DFT results

r2SCAN+rVV10 predicts that Tl9CmTe6 [#87] has a formation energy of -0.6 eV/atom.
r2SCAN+rVV10 predicts that Ba3Pd4Bi2Sb2 [#164] has an interband ε2 (3 eV) of 5.2 and an interband ε2 (5 eV) of 7.0.
DFT (r2SCAN) predicts that Ca4Au2N [#139] has a states at Fermi level with spin-orbit coupling of 0.33 per eV per atom.
DFT (r2SCAN) predicts that Y2VRu5Si2 [P4/mbm] has a unscreened plasma energy of free electrons of 2.48 eV, a least unscreened plasma energy over polarisations of 2.11 eV, a lowest plasmon of 19.33 eV, a sunlight absorbed by an opaque piece of 46 %, a daylight through a 10 nm film of 16 % and a width of hyperbolic range of 0.00 eV.
r2SCAN+rVV10 predicts that Ba2Ni2Si [#166] has a plasma frequency of 3.48 eV, a rms Fermi velocity of 4.66 ×10⁵ m/s, a resistivity times mean free path of 21.1 ×10⁻¹⁶ Ω m², a lowest plasma frequency of 1.55 eV, a highest plasma frequency of 4.12 eV and a resistivity times mean free path along best axis of 15.7 ×10⁻¹⁶ Ω m².
r2SCAN+rVV10 gives AgRh2Te4 [#227] a states at the Fermi level per eV per atom of its element (Ag 4d) of 0.11, a states at the Fermi level per eV per atom of its element (Rh 4d) of 0.30, a states at the Fermi level per eV per atom of its element (Te 5s) of 0.004 and a states at the Fermi level per eV per atom of its element (Te 5p) of 0.51.
DFT (r2SCAN) predicts that NaPHSe3 [#12] has a nearest neighbours (H–Se) of 1.76 Å, a nearest neighbours (P–Se) of 2.13 Å and a nearest neighbours (Na–Se) of 2.96 Å.
DFT (r2SCAN) gives the 119Sn Mössbauer spectrum of Ba2Pt4SnGe3 [#115] an isomer shift against CaSnO3 or SnO2 (Sn) of 1.88 mm/s, a quadrupole splitting (Sn) of 1.11 mm/s, a field gradient Vzz (Sn) of -13.4 ×10²¹ V/m² and a field gradient's asymmetry (Sn) of 0.00.